Calculated properties

r2SCAN with HSE06 band edges predicts that a strontium antisite on the magnesium site in monoclinic SrMgB2O5 (space group P21/c) (remark: further charges may be stable) has a trap level E_t − E_v (0/2-) of 6.08 eV and a trap depth E_c − E_t (0/2-) of 0.55 eV.

r2SCAN+rVV10 gives monoclinic LiBiBr4 (space group C2/m) an energy cost of exfoliation per unit area (ΔE_exf) of 10.9 meV/Å^2, an E_exfoliation of 52 meV atom⁻¹ and an exfoliation energy from a more stable stacking of 11.9 meV/Å^2.

r2SCAN with HSE06 band edges predicts that nickel incorporated on the copper sublattice in tetragonal Cu2AlBS4 (space group I-4) (site 2c at 0 0.5 0.25) has a trap level E_t − E_v (1+/0) of 0.69 eV, a trap depth E_c − E_t (1+/0) of 2.31 eV, a trap level E_t − E_v (0/1-) of 2.18 eV and a trap depth E_c − E_t (0/1-) of 0.82 eV.

r2SCAN with HSE06 band edges predicts that an arsenic antisite on the aluminum site in AlAs (aluminum arsenide) has an unpaired-spin count for q = +2 of 0.00, an unpaired-spin count for q = +1 of 1 and an unpaired-spin count for q = 0 of 0.00.

HSE06 predicts that trigonal Ca2Al2Se5 (space group P-3m1) has a calculated monolayer band gap of 1.81 eV.

r²SCAN gives the (001) facet of monoclinic Ba2InSn (space group P21/m) (terminated by Ba over Sn) a γ_surf of 0.64 J/m².

r2SCAN with HSE06 band edges predicts that Cl on S's site in NdSF (space group P4/nmm) (remark: further charges may be stable; Its formation energy is below zero at every Fermi level, so either the crystal takes up this defect in bulk, or a competing phase that would limit it isn't listed; 4f levels left out) has a trap level E_t − E_v (1+/0) of 2.13 eV and a trap depth E_c − E_t (1+/0) of 0.02 eV.

r²SCAN gives orthorhombic NbFeP (space group Pnma) a d_NN(Fe–P) of 2.23 angstrom and a d_NN(Nb–P) of 2.58 angstrom.